First-principles data

LDA gives Au₂AgSn (P6̄m2) ((0001)-plane biaxial strain: +2%) a lattice constant a of 4.248 angstrom, a c of 5.328 angstrom, a crystallographic density Dx of 12.38 g/cm³, an average distance from each atom to its closest neighbor of 2.712 angstrom, a d_min(Sn–first shell) of 2.798 angstrom and a distance from Sn to its farthest first-shell neighbor of 2.798 angstrom.

PBE predicts that LaNbO4 (I41/a) (remark: doubtful) has a hole effective mass (harmonic mean over directions) of 2.228 m₀.